Simulation summary

Sc<sub>4</sub>Te<sub>4</sub>Se (space group C2/m, monoclinic) by DFT (PBEsol) → calculated electronic band gap 0.00 eV
ZrPS (space group P4/nmm, tetragonal), (100)-oriented surface, film 3.6 angstroms in thickness by MACE-MPA-0 (machine-learned potential) → surface energy per unit area 0.54 J/m^2
Sr<sub>3</sub>Pd<sub>8</sub>Au (space group C2/m, monoclinic), neutral Sr vacancy (VSr) (16-fold site), 36 atoms/cell by r2SCAN meta-GGA → DOS within ~0.4 eV of E<sub>F</sub> 0.650 states/eV per atom
TaNi (space group P6<sub>3</sub>/mmc, hexagonal), Ag incorporated on the Ni sublattice (AgNi), 1-in-18 replacement by r2SCAN meta-GGA → DOS within ~0.4 eV of E<sub>F</sub> 1.021 states/eV per atom
TiP<sub>2</sub>O<sub>6</sub>F<sub>2</sub> (space group P-3m1, trigonal), 2D sheet, number of layers: 3 by r2SCAN meta-GGA → ionization potential 8.19 eV
BaMg<sub>2</sub>AgSi (space group I4mm, tetragonal) by DFT (PBEsol) → cell volume per atom 24.4 Å³/atom
hexagonal Ga2S3 (space group P61), Au substituting for Ga (site 1 of 2), 1 in 12 by rVV10 (remark: doubtful: it includes the strain energy of another functional's geometry) → substitutional energy 2.87 eV
Cs<sub>2</sub>OsO<sub>2</sub>Cl<sub>4</sub> (space group I4/mmm, tetragonal), S incorporated on the Cl sublattice (SCl), with 25% sulfur by DFT-LDA (remark: doubtful) → calculated width of the largest electronic gap close to E<sub>F</sub> 0.696 eV
Pt<sub>2</sub>Au<sub>2</sub>Cu<sub>3</sub> (space group P-1, triclinic), In incorporated on the Au sublattice (InAu), 1-in-8 replacement by r2SCAN meta-GGA → substitutional energy -0.61 eV
Hf5CdSi4 (space group P1), close pair by DFT (PBEsol) (remark: doubtful) → energy change ΔE on forming the pair from isolated defects 1.471 eV
Ba<sub>2</sub>NbN<sub>3</sub> (space group C2/c, monoclinic), (001)-oriented surface, film 19.7 angstroms in thickness by HSE12s → electron affinity χ 1.37 eV
Hf<sub>2</sub>Zr<sub>7</sub> (space group P-62m, hexagonal), (10-10)-oriented surface, film 7.5 angstroms in thickness by HSE12s → DOS within ~0.2 eV of E<sub>F</sub> 1.382 states/eV per atom
Sr<sub>2</sub>AlNbO<sub>6</sub> (space group I4/m, tetragonal), neutral native O interstitial (O<sub>i</sub>), 40 atoms/cell by optB88-vdW → calculated width of the largest electronic gap close to E<sub>F</sub> 3.020 eV, calculated gap between the highest occupied and lowest unoccupied levels 3.020 eV
BaAg<sub>2</sub>SnSe<sub>3</sub>Te (space group P1, triclinic), Fe incorporated on the Sn sublattice (FeSn), 1-in-4 replacement by r2SCAN meta-GGA (remark: doubtful: the moment doesn't fit the electron count, so bands are partly filled on this k-mesh) → total magnetic moment per cell 4.856 μB, maximum spin magnetic moment on a single atom 3.681 μB
Ta<sub>3</sub>V<sub>2</sub>Re<sub>6</sub>Si (space group Cmmm, orthorhombic) by PET-MAD-S 1.6 (machine-learned potential) → G<sub>VRH</sub> 101.3 GPa, Hill-averaged Young's modulus 263.1 GPa, highest Γ-point phonon frequency of the simulation cell 269.1 cm^-1, enthalpy of mixing ΔH<sub>mix</sub> from the Cmmm end members V<sub>5</sub>Re<sub>6</sub>Si and Ta<sub>5</sub>Re<sub>6</sub>Si 37.45 meV per atom, Poisson's ratio (Hill) 0.299, polycrystalline longitudinal elastic wave velocity v<sub>l</sub> 4.621 km/s
HfZr4Zn (space group P4/mmm), (110) surface, 8.9 Å film by DFT (PBEsol) → surface energy per unit area 1.68 J/m^2
Ag<sub>2</sub>Zn<sub>8</sub>Ga (space group C2/m, monoclinic), (001)-oriented surface, film 6.3 angstroms in thickness by DFT (PBEsol) → surface energy per unit area 1.08 J/m^2
ZrP<sub>2</sub>O<sub>7</sub> (space group Pnnm, orthorhombic), (001)-oriented surface, film 10.9 angstroms in thickness by r²SCAN+rVV10 → surface energy per unit area 1.26 J/m^2
PtInF<sub>6</sub> (space group C2/m, monoclinic), Sn incorporated on the In sublattice (SnIn), 1-in-4 replacement by vdW-DF (remark: doubtful: it includes the strain energy of another functional's geometry) → substitutional energy 0.20 eV
La<sub>3</sub>RhAl<sub>3</sub>Sn<sub>2</sub> (space group P-62m, hexagonal), (10-10)-oriented surface, film 12.9 angstroms in thickness by r2SCAN meta-GGA → work function 2.99 eV
cubic HgF<sub>2</sub>, (110)-oriented surface, film 21.5 angstroms in thickness by DFT (PBEsol) → surface energy per unit area 0.43 J/m^2
BaPdSn (space group P213) by HSE06 hybrid DFT → DOS within ~0.4 eV of E<sub>F</sub> 0.280 states/eV per atom
Rh<sub>2</sub>Pt<sub>3</sub> (space group I4/mmm, tetragonal), (110)-oriented surface, film 5.8 angstroms in thickness by r²SCAN+SOC → work function 5.39 eV
chalcopyrite AgInSe<sub>2</sub>, Ir incorporated on the Ag sublattice (IrAg), 1-in-8 replacement by vdW-DF-cx (remark: doubtful: it includes the strain energy of another functional's geometry) → substitutional energy 2.41 eV